Calculated properties

With r2SCAN meta-GGA, we obtain for the 18 O atoms (those within 4 Å of the defect) at an O vacancy holding one H (charge -1; as H on metal; the missing O was bonded to 1 In, 1 Ga and 1 Zn; nearest metals Zn at 1.6 Å, In at 2.0 Å, Ga at 2.5 Å, Zn at 3.1 Å and Zn at 3.5 Å) in non-crystalline InGaZnO4 formed by cooling at 270 kelvin per picosecond (remark: not checked against measurements; a learned potential made the glass; it may ionize in a larger cell; metals trap two of the electrons, and in HSE06 such forms are almost never as stable as charge +1; includes a lasting rearrangement of the glass; without the cell's charged background, about 0.2 eV higher per unit of positive charge) an average initial-state O 1s core-level binding energy shift relative to the same atoms in the defect-free structure of 0.05 eV.